Relaxed structures from a DFT study of CHF3 adsorbed on bare Al(111)

They can include metastable forms and reference structures, such as a clean host or a free molecule. Learned potentials proposed many of the starting structures, and made any amorphous part.

A slab (Al64CF3H), relaxed in r2SCAN+rVV10 with the first 32 atoms held:
69
Lattice="11.281 0 0 -5.6405 9.7697 0 0 0 24" pbc="T T F"
Al 0 1.628 5
Al 2.82 1.628 5
Al 5.641 1.628 5
Al 8.461 1.628 5
Al -1.41 4.071 5
Al 1.41 4.071 5
Al 4.23 4.071 5
Al 7.051 4.071 5
Al -2.82 6.513 5
Al 0 6.513 5
Al 2.82 6.513 5
Al 5.641 6.513 5
Al -4.23 8.956 5
Al -1.41 8.956 5
Al 1.41 8.956 5
Al 4.23 8.956 5
Al 1.41 0.814 7.303
Al 4.23 0.814 7.303
Al 7.051 0.814 7.303
Al 9.871 0.814 7.303
Al 0 3.257 7.303
Al 2.82 3.257 7.303
Al 5.641 3.257 7.303
Al 8.461 3.257 7.303
Al -1.41 5.699 7.303
Al 1.41 5.699 7.303
Al 4.23 5.699 7.303
Al 7.051 5.699 7.303
Al -2.82 8.141 7.303
Al 0 8.141 7.303
Al 2.82 8.141 7.303
Al 5.641 8.141 7.303
Al 2.806 0.008 9.624
Al 5.628 0.007 9.62
Al 8.449 0.005 9.623
Al 11.268 0.006 9.626
Al 1.398 2.449 9.627
Al 7.037 2.449 9.619
Al 9.861 2.446 9.618
Al 4.216 2.45 9.623
Al -0.009 4.89 9.617
Al 2.808 4.892 9.628
Al 5.626 4.892 9.624
Al 8.447 4.892 9.614
Al -1.424 7.336 9.616
Al 1.401 7.334 9.623
Al 4.217 7.334 9.627
Al 7.036 7.335 9.623
Al 5.622 1.638 11.948
Al 8.443 1.638 11.946
Al -1.427 4.079 11.931
Al 7.033 4.08 11.946
Al -2.838 6.522 11.944
Al -0.016 6.523 11.933
Al -1.428 8.965 11.948
Al 1.393 8.964 11.95
Al -0.017 1.638 11.959
Al 2.803 1.638 11.957
Al 1.393 4.079 11.957
Al 4.212 4.08 11.958
Al 2.802 6.522 11.963
Al 5.622 6.522 11.957
Al -4.248 8.965 11.957
Al 4.213 8.965 11.958
H 0.261 5.141 15.123
F -1.509 4.236 15.381
F -1.262 6.391 15.491
C -0.655 5.217 15.714
F -0.393 5.119 17.02

A slab (Al64CF3H), relaxed in r2SCAN+rVV10 with the first 32 atoms held:
69
Lattice="11.281 0 0 -5.6405 9.7697 0 0 0 24" pbc="T T F"
Al 0 1.628 5
Al 2.82 1.628 5
Al 5.641 1.628 5
Al 8.461 1.628 5
Al -1.41 4.071 5
Al 1.41 4.071 5
Al 4.23 4.071 5
Al 7.051 4.071 5
Al -2.82 6.513 5
Al 0 6.513 5
Al 2.82 6.513 5
Al 5.641 6.513 5
Al -4.23 8.956 5
Al -1.41 8.956 5
Al 1.41 8.956 5
Al 4.23 8.956 5
Al 1.41 0.814 7.303
Al 4.23 0.814 7.303
Al 7.051 0.814 7.303
Al 9.871 0.814 7.303
Al 0 3.257 7.303
Al 2.82 3.257 7.303
Al 5.641 3.257 7.303
Al 8.461 3.257 7.303
Al -1.41 5.699 7.303
Al 1.41 5.699 7.303
Al 4.23 5.699 7.303
Al 7.051 5.699 7.303
Al -2.82 8.141 7.303
Al 0 8.141 7.303
Al 2.82 8.141 7.303
Al 5.641 8.141 7.303
Al 2.804 0.009 9.62
Al 5.628 0.009 9.616
Al 8.451 0.008 9.624
Al 11.267 0.007 9.626
Al 7.038 2.45 9.621
Al 9.858 2.449 9.624
Al 1.396 2.45 9.625
Al 4.216 2.452 9.623
Al -0.012 4.89 9.62
Al 2.808 4.893 9.627
Al 5.626 4.893 9.623
Al 8.447 4.892 9.62
Al -1.424 7.335 9.613
Al 1.4 7.333 9.62
Al 4.217 7.335 9.627
Al 7.035 7.335 9.623
Al 5.621 1.639 11.949
Al -1.428 4.082 11.949
Al 7.032 4.082 11.948
Al -2.839 6.524 11.945
Al -0.017 6.523 11.936
Al -1.429 8.967 11.936
Al 1.393 8.967 11.937
Al -0.019 1.639 11.958
Al 2.802 1.639 11.954
Al 8.443 1.639 11.954
Al 1.392 4.082 11.958
Al 4.212 4.082 11.956
Al 2.801 6.525 11.962
Al 5.621 6.524 11.956
Al -4.249 8.966 11.955
Al 4.212 8.966 11.961
H 1.018 8.229 15.149
F -0.33 6.768 15.404
F -0.859 8.874 15.435
C 0.114 7.994 15.716
F 0.35 8.034 17.03

A slab (Al64CF3H), relaxed in r2SCAN+rVV10 with the first 32 atoms held:
69
Lattice="11.281 0 0 -5.6405 9.7697 0 0 0 24" pbc="T T F"
Al 0 1.628 5
Al 2.82 1.628 5
Al 5.641 1.628 5
Al 8.461 1.628 5
Al -1.41 4.071 5
Al 1.41 4.071 5
Al 4.23 4.071 5
Al 7.051 4.071 5
Al -2.82 6.513 5
Al 0 6.513 5
Al 2.82 6.513 5
Al 5.641 6.513 5
Al -4.23 8.956 5
Al -1.41 8.956 5
Al 1.41 8.956 5
Al 4.23 8.956 5
Al 1.41 0.814 7.303
Al 4.23 0.814 7.303
Al 7.051 0.814 7.303
Al 9.871 0.814 7.303
Al 0 3.257 7.303
Al 2.82 3.257 7.303
Al 5.641 3.257 7.303
Al 8.461 3.257 7.303
Al -1.41 5.699 7.303
Al 1.41 5.699 7.303
Al 4.23 5.699 7.303
Al 7.051 5.699 7.303
Al -2.82 8.141 7.303
Al 0 8.141 7.303
Al 2.82 8.141 7.303
Al 5.641 8.141 7.303
Al 2.805 0.009 9.616
Al 5.631 0.007 9.618
Al 8.448 0.007 9.627
Al 11.266 0.009 9.624
Al 7.04 2.449 9.621
Al 9.859 2.45 9.627
Al 1.396 2.451 9.625
Al 4.217 2.451 9.62
Al -0.012 4.89 9.627
Al 2.805 4.893 9.625
Al 5.626 4.893 9.62
Al 8.45 4.889 9.619
Al -1.42 7.333 9.613
Al 1.4 7.335 9.627
Al 4.216 7.335 9.625
Al 7.035 7.335 9.616
Al 2.802 1.639 11.95
Al 5.623 1.638 11.945
Al 7.033 4.081 11.946
Al -2.838 6.523 11.931
Al -0.017 6.523 11.946
Al 5.622 6.524 11.95
Al -4.249 8.966 11.948
Al -1.428 8.966 11.931
Al -0.019 1.639 11.959
Al 8.443 1.639 11.958
Al -1.427 4.082 11.961
Al 1.392 4.082 11.961
Al 4.211 4.082 11.951
Al 2.802 6.523 11.961
Al 1.392 8.965 11.96
Al 4.212 8.966 11.959
H -0.731 6.87 15.149
F -2.719 6.835 15.402
F -1.565 8.675 15.406
C -1.527 7.368 15.707
F -1.337 7.247 17.024

A slab (Al64CF3H), relaxed in rev-vdW-DF2 with the first 32 atoms held:
69
Lattice="11.4311 0 0 -5.7155 9.8996 0 0 0 24.3192" pbc="T T F"
Al 0 1.65 5.066
Al 2.857 1.65 5.066
Al 5.716 1.65 5.066
Al 8.573 1.65 5.066
Al -1.429 4.125 5.066
Al 1.429 4.125 5.066
Al 4.286 4.125 5.066
Al 7.145 4.125 5.066
Al -2.857 6.6 5.066
Al 0 6.6 5.066
Al 2.857 6.6 5.066
Al 5.716 6.6 5.066
Al -4.286 9.075 5.066
Al -1.429 9.075 5.066
Al 1.429 9.075 5.066
Al 4.286 9.075 5.066
Al 1.429 0.825 7.4
Al 4.286 0.825 7.4
Al 7.145 0.825 7.4
Al 10.002 0.825 7.4
Al 0 3.3 7.4
Al 2.858 3.3 7.4
Al 5.716 3.3 7.4
Al 8.573 3.3 7.4
Al -1.429 5.775 7.4
Al 1.429 5.775 7.4
Al 4.286 5.775 7.4
Al 7.145 5.775 7.4
Al -2.857 8.249 7.4
Al 0 8.249 7.4
Al 2.858 8.249 7.4
Al 5.716 8.249 7.4
Al 4.295 2.471 9.749
Al -2.846 4.941 9.747
Al 5.723 4.945 9.75
Al -4.281 7.42 9.744
Al -1.417 7.418 9.74
Al -2.851 9.897 9.744
Al 0.014 9.894 9.746
Al -1.419 2.469 9.759
Al 1.437 2.471 9.756
Al 7.156 2.468 9.751
Al 0.011 4.941 9.758
Al 2.865 4.946 9.756
Al 1.442 7.419 9.758
Al 4.294 7.42 9.756
Al -5.709 9.896 9.755
Al 2.868 9.894 9.759
Al 0.021 1.638 12.132
Al 2.879 1.638 12.119
Al 5.737 1.637 12.115
Al 8.595 1.638 12.13
Al -1.406 4.113 12.133
Al 1.451 4.112 12.134
Al 4.308 4.113 12.121
Al 7.166 4.113 12.115
Al -2.838 6.587 12.096
Al 0.024 6.586 12.113
Al 2.88 6.587 12.134
Al 5.737 6.587 12.12
Al -4.266 9.063 12.117
Al -1.408 9.064 12.094
Al 1.45 9.061 12.133
Al 4.308 9.062 12.132
H -0.624 7.005 15.305
F -2.609 6.884 15.66
F -1.517 8.783 15.657
C -1.414 7.461 15.923
F -1.148 7.309 17.234

A slab (Al64CF3H), relaxed in vdW-DF2 with the first 32 atoms held:
69
Lattice="11.5698 0 0 -5.7849 10.0198 0 0 0 24.6144" pbc="T T F"
Al 0 1.67 5.128
Al 2.892 1.67 5.128
Al 5.785 1.67 5.128
Al 8.678 1.67 5.128
Al -1.446 4.175 5.128
Al 1.446 4.175 5.128
Al 4.338 4.175 5.128
Al 7.231 4.175 5.128
Al -2.892 6.68 5.128
Al 0 6.68 5.128
Al 2.892 6.68 5.128
Al 5.785 6.68 5.128
Al -4.338 9.185 5.128
Al -1.446 9.185 5.128
Al 1.446 9.185 5.128
Al 4.338 9.185 5.128
Al 1.446 0.835 7.49
Al 4.338 0.835 7.49
Al 7.231 0.835 7.49
Al 10.124 0.835 7.49
Al 0 3.34 7.49
Al 2.892 3.34 7.49
Al 5.785 3.34 7.49
Al 8.678 3.34 7.49
Al -1.446 5.845 7.49
Al 1.446 5.845 7.49
Al 4.338 5.845 7.49
Al 7.231 5.845 7.49
Al -2.892 8.349 7.49
Al 0 8.349 7.49
Al 2.892 8.349 7.49
Al 5.785 8.349 7.49
Al -1.421 2.49 9.882
Al 1.468 2.494 9.877
Al 4.36 2.494 9.866
Al 7.258 2.49 9.869
Al -2.865 4.99 9.862
Al 0.027 4.992 9.883
Al 2.913 4.998 9.877
Al 5.805 4.997 9.866
Al -4.322 7.503 9.857
Al -1.417 7.498 9.853
Al 1.475 7.5 9.883
Al 4.359 7.502 9.876
Al -5.765 10.009 9.875
Al -2.874 10.011 9.857
Al 0.031 10.006 9.862
Al 2.918 10.005 9.881
Al -2.856 6.657 12.233
Al -1.408 9.165 12.234
Al 0.041 1.647 12.297
Al 2.933 1.648 12.274
Al 5.824 1.647 12.266
Al 8.718 1.647 12.294
Al -1.405 4.153 12.299
Al 1.488 4.152 12.301
Al 4.379 4.152 12.277
Al 7.271 4.153 12.267
Al 0.042 6.656 12.279
Al 2.934 6.655 12.3
Al 5.825 6.656 12.274
Al -4.298 9.162 12.267
Al 1.486 9.161 12.297
Al 4.379 9.16 12.297
H -0.686 7.02 15.603
F -2.698 6.964 15.829
F -1.526 8.848 15.835
C -1.485 7.515 16.15
F -1.303 7.397 17.496
